Computed values

| crystal | space group | system | functional | remark | HSE06+MBD-FI exfoliation energy [meV Å⁻²] |
|---|---|---|---|---|---|
| ISZr | No. 59 | scheme: MBD-FI, parts: layers | HSE06+MBD-FI (on r2SCAN+rVV10's structures) | - | 14.2 |
| Pd(IO3)2 | Pbca | scheme: MBD-FI, parts: layers | HSE06+MBD-FI (on r2SCAN+rVV10's structures) | - | 37.3 |
| brucite (magnesium hydroxide) | - | scheme: MBD-FI, parts: layers | HSE06+MBD-FI (on r2SCAN+rVV10's structures) | - | 32.9 |
| AsO4P | No. 62 | scheme: MBD-FI, parts: layers | HSE06+MBD-FI (on r2SCAN+rVV10's structures) | - | 47.1 |
| AlGeSe3 | No. 162 | scheme: MBD-FI, parts: layers | HSE06+MBD-FI (on r2SCAN+D4's structures, with its gain from restacking) | - | 14.0 |
| α-bismuth telluride | - | scheme: MBD-FI, parts: layers | HSE06+MBD-FI | - | 13.9 |
| 2H-WSe2 | P63/mmc | scheme: MBD-FI, parts: layers | HSE06+MBD-FI (on r2SCAN+rVV10's structures) | - | 21.5 |
| Sn2O3 | R-3 | scheme: MBD-FI, parts: layers | HSE06+MBD-FI | - | 12.3 |
| SbPO4 | P21/m | scheme: MBD-FI, parts: layers | HSE06+MBD-FI (on r2SCAN+rVV10's structures) | - | 23.0 |
| Mg4NiO4(OH)2 | R-3m | scheme: MBD-FI, parts: layers | HSE06+MBD-FI (on r2SCAN+U+rVV10's structures) | - | 44.4 |
| ZrTe3 | P21/m | scheme: MBD-FI, parts: layers | HSE06+MBD-FI (on r2SCAN+rVV10's structures) | - | 25.88 |
| Br6Li2Re | No. 12 | scheme: MBD-FI, parts: layers | HSE06+MBD-FI (on r2SCAN+rVV10's structures) | unreliable with an alkali metal | 12.2 |